[r²SCAN+rVV10] wurtzite GaN alloyed with Sc at 16.7% of the cation sites, zero stress, one Ga₄₀Sc₈N₄₈ SQS supercell, coherent switching path through the planar layered-hexagonal structure (remark: this method missed its lab check; real films switch at far lower fields): Ec,int from the path's maximum slope, forward direction = 30.7 MV/cm, homogeneous-switching coercive field from the path's steepest slope, backward = 30.7 MV/cm
[r²SCAN+rVV10] wurtzite AlN alloyed with La at 8.33% of the cation sites, zero stress, one Al₄₄La₄N₄₈ SQS supercell, coherent switching path through the planar layered-hexagonal structure (remark: this method missed its lab check; real films switch at far lower fields): Ec,int from the path's maximum slope, forward direction = 32.3 MV/cm, homogeneous-switching coercive field from the path's steepest slope, backward = 31.9 MV/cm
[DFT (r2SCAN)] polar orthorhombic (Pca21) ZrO2 with Ni on 3.12% of the cation sites and compensating vacancies on 1.56% of the O sites, stress-free, one quasi-random Zr31NiO63 cell, uniform polarization reversal with the polar and spacer layers swapping roles (remark: the same calculation in r2SCAN+rVV10 missed its lab check; real films switch at far lower fields): Ec,int from the path's maximum slope, forward direction = 9.7 MV/cm, homogeneous-switching coercive field from the path's steepest slope, backward = 7.0 MV/cm
[r²SCAN+rVV10] ZrO₂ in the polar orthorhombic Pca2_1 structure with Y replacing 6.25% and Ti replacing 3.12% of the cations, charge-balanced by vacancies on 1.56% of the O sites, zero external stress, single Zr₂₉Y₂TiO₆₃ SQS cell, concerted ferroelectric switching by O migration across the cation layers via Pbcm (remark: this method missed its lab check; real films switch at far lower fields): Ec,int from the path's maximum slope, forward direction = 13.4 MV/cm, homogeneous-switching coercive field from the path's steepest slope, backward = 14.4 MV/cm
[DFT (PBEsol)] wurtzite GaN with Lu on 50% of the cation sites, stress-free, one quasi-random Ga24Lu24N48 cell, uniform polarization reversal through the layered hexagonal structure (remark: the same calculation in r2SCAN+rVV10 missed its lab check; real films switch at far lower fields): Ec,int from the path's maximum slope, forward direction = 11.1 MV/cm, homogeneous-switching coercive field from the path's steepest slope, backward = 11.0 MV/cm
[r²SCAN+rVV10] polar orthorhombic (Pca21) HfO2 with Fe on 6.25% of the cation sites and compensating vacancies on 1.56% of the O sites, stress-free, one quasi-random Hf30Fe2O63 cell, uniform polarization reversal with oxygen crossing the cation planes, through Pbcm (remark: this method missed its lab check; real films switch at far lower fields): Ec,int from the path's maximum slope, forward direction = 16.0 MV/cm, homogeneous-switching coercive field from the path's steepest slope, backward = 15.8 MV/cm
[DFT (PBEsol)] polar orthorhombic (Pca21) Hf0.5Zr0.5O2 with Ca on 3.12% of the cation sites and compensating vacancies on 1.56% of the O sites, (001) film at -1% biaxial strain, one quasi-random Zr16Hf15CaO63 cell, uniform polarization reversal with the polar and spacer layers swapping roles (remark: the same calculation in r2SCAN+rVV10 missed its lab check; real films switch at far lower fields): Ec,int from the path's maximum slope, forward direction = 10.4 MV/cm, homogeneous-switching coercive field from the path's steepest slope, backward = 9.4 MV/cm
[r²SCAN+rVV10] wurtzite GaN alloyed with Gd at 50% of the cation sites, zero stress, one Ga₂₄Gd₂₄N₄₈ SQS supercell, coherent switching path through the planar layered-hexagonal structure (remark: this method missed its lab check; real films switch at far lower fields): Ec,int from the path's maximum slope, forward direction = 15.3 MV/cm, homogeneous-switching coercive field from the path's steepest slope, backward = 19.4 MV/cm
[DFT-LDA] Pca2₁ Hf₀.₅Zr₀.₅O₂ with 6.25% Ce on the cation sites, 0% biaxially strained (001) film, disorder represented by a single Hf₁₅Zr₁₅Ce₂O₆₄ SQS, concerted polarization flip, polar and spacer layers exchanging roles (remark: the same calculation in r2SCAN+rVV10 missed its lab check; real films switch at far lower fields): Ec,int from the path's maximum slope, forward direction = 11.7 MV/cm, homogeneous-switching coercive field from the path's steepest slope, backward = 11.6 MV/cm
[r²SCAN+rVV10] Hf₀.₅Zr₀.₅O₂:Sr (Pca2₁, 3.12% cation-site substitution, 1.56% of O sites vacant for charge balance), zero external stress, single Zr₁₆Hf₁₅SrO₆₃ SQS cell, concerted ferroelectric switching by O migration across the cation layers via Pbcm (remark: this method missed its lab check; real films switch at far lower fields): Ec,int from the path's maximum slope, forward direction = 16.5 MV/cm, homogeneous-switching coercive field from the path's steepest slope, backward = 16.7 MV/cm
[DFT (PBEsol)] wurtzite AlN alloyed with Lu at 8.33% of the cation sites, biaxially strained (-1%) (0001) film, single Al₄₄Lu₄N₄₈ SQS, coherent polarization reversal through the layered hexagonal phase (remark: the same calculation in r2SCAN+rVV10 missed its lab check; real films switch at far lower fields): Ec,int from the path's maximum slope, forward direction = 36.2 MV/cm, homogeneous-switching coercive field from the path's steepest slope, backward = 36.2 MV/cm
[DFT (r2SCAN)] Pca2₁ Hf₀.₅Zr₀.₅O₂ with 6.25% Ti on the cation sites, uniform cation-plane-crossing switching path through Pbcm (oxygen crosses), (001) film, ε_biax = 0%, one quasirandom Hf₁₅Zr₁₅Ti₂O₆₄ cell (remark: the same calculation in r2SCAN+rVV10 missed its lab check; real films switch at far lower fields): Ec,int from the path's maximum slope, forward direction = 15.5 MV/cm, homogeneous-switching coercive field from the path's steepest slope, backward = 15.6 MV/cm
[r²SCAN+rVV10] HfO₂:Sc (Pca2₁, 6.25% cation-site substitution, 1.56% of O sites vacant for charge balance), -3% biaxially strained (001) film, disorder represented by a single Hf₃₀Sc₂O₆₃ SQS, concerted polarization flip, polar and spacer layers exchanging roles (remark: this method missed its lab check; real films switch at far lower fields): Ec,int from the path's maximum slope, forward direction = 16.3 MV/cm, homogeneous-switching coercive field from the path's steepest slope, backward = 15.6 MV/cm
[DFT (PBEsol)] Pca2₁ HfO₂ with 6.25% Ce on the cation sites, ε = -3% (biaxial), (111) film, Hf₃₀Ce₂O₆₄ SQS supercell, uniform P reversal along the tetragonal-mediated path (remark: the same calculation in r2SCAN+rVV10 missed its lab check; real films switch at far lower fields): Ec,int from the path's maximum slope, forward direction = 11.6 MV/cm, homogeneous-switching coercive field from the path's steepest slope, backward = 9.7 MV/cm
[DFT-LDA] HfO₂ in the polar orthorhombic Pca2_1 structure with W replacing 12.5% of the cations and 6.25% of the cation sites left empty for charge compensation, fully relaxed, one Hf₂₆W₄O₆₄ SQS, uniform switching through the tetragonal P4_2/nmc structure (remark: the same calculation in r2SCAN+rVV10 missed its lab check; the tetragonal structure is distorted; real films switch at far lower fields): Ec,int from the path's maximum slope, forward direction = 27.9 MV/cm, homogeneous-switching coercive field from the path's steepest slope, backward = 32.2 MV/cm
[DFT (r2SCAN)] Pca2₁ Hf₀.₅Zr₀.₅O₂ with 6.25% Y on cation sites and 3.12% F on anion sites, stress-free cell, one SQS of composition Hf₁₅Zr₁₅Y₂O₆₂F₂, uniform +P to -P reversal, polar ↔ spacer layers (remark: the same calculation in r2SCAN+rVV10 missed its lab check; real films switch at far lower fields): Ec,int from the path's maximum slope, forward direction = 13.1 MV/cm, homogeneous-switching coercive field from the path's steepest slope, backward = 8.4 MV/cm